DFT results

- O site occupied by C in a stack of amorphous HfO$_2$ between two TaN(001) contacts, 2.1 Å from the outermost atomic plane of the electrode at interface 1, coordinated by 3 Hf and 1 Ta, 8.0×10¹³ cm⁻²: LAK (remark: one site in one model) ΔN$_{Bader}$ of the electrode due to the defect (positive for electrons gained) 0.02, Bader charge of the C atom -1.97 e
- F on O's site in a stack of monoclinic HfO2(010) between TiN(001) electrodes, 2.1 Å from the electrode's outer plane at interface 1, at a site bonded to 3 Hf + 1 Ti, 9.4×10¹³ per cm²: LAK (remark: one site in one model; includes another atom's leaving its site) ΔN$_{Bader}$ of the electrode due to the defect (positive for electrons gained) 0.52, Bader charge of the F atom -0.80 e
- Si_Al in the TiN(001)/a-Al$_2$O$_3$/TiN(001) stack with 5.2 excess O per nm², 2.2 Å from the outermost atomic plane of the electrode at interface 1, coordinated by 1 N and 5 O, 8.6×10¹³ cm⁻²: HSE06 (remark: one site in one model) ΔN$_{Bader}$ of the electrode due to the defect (positive for electrons gained) 0.36, Bader charge of the Si atom 3.26 e
- interstitial O in a stack of orthorhombic Hf0.5Zr0.5O2 between TiN(111) electrodes with 5.6 more O per nm², distance to the outermost electrode plane 1.5 Å, interface 2, sheet density 6.3×10¹³ cm⁻²: r²SCAN (remark: one site in one model; the defect moves or rebonds away from this site) ΔN$_{Bader}$ of the electrode due to the defect (positive for electrons gained) -0.61, closest-neighbor bond length of the O atom, to Ti 2.01 angstrom, Bader charge of the O atom -1.35 e
- oxygen vacancy in a TiN(001)/a-ZrO$_2$/TiN(001) electrode stack, 2.3 Å from the outermost atomic plane of the electrode at interface 2, coordinated by 1 Ti and 3 Zr, 8.6×10¹³ cm⁻²: r²SCAN (remark: one site in one model; the defect moves or rebonds away from this site) ΔN$_{Bader}$ of the electrode due to the defect (positive for electrons gained) 1.58, minimum Ti–Zr separation across the vacancy 3.18 angstrom
- Hf site occupied by Si in a stack of amorphous HfO$_2$ between two Ti$_3$AlC(001) contacts, 3.2 Å from the electrode's outer plane at interface 1, in the amorphous HfO2, at a site bonded to 1 Al + 5 O, 7.2×10¹³ per cm²: r²SCAN (remark: one site in one model) ΔN$_{Bader}$ of the electrode due to the defect (positive for electrons gained) -0.19, closest-neighbor bond length of the Si atom, to O 1.61 angstrom, Bader charge of the Si atom 3.31 e
- H on O's site in a stack of amorphous Al2O3 between Mo(110) electrodes with 6.2 more O per nm², 1.0 Å from the electrode's outer plane at interface 1, at a site bonded to 1 Al + 3 Mo, 8.9×10¹³ per cm²: LAK (remark: one site in one model) ΔN$_{Bader}$ of the electrode due to the defect (positive for electrons gained) 0.62, Bader charge of the H atom -0.54 e
- interstitial N in a stack of amorphous HfO$_2$ between W(110) electrodes with 6.2 more O per nm², distance to the outermost electrode plane 1.3 Å, interface 1, sheet density 8.8×10¹³ cm⁻²: HSE06 (remark: one site in one model) ΔN$_{Bader}$ of the electrode due to the defect (positive for electrons gained) -1.36, Bader charge of the N atom -1.66 e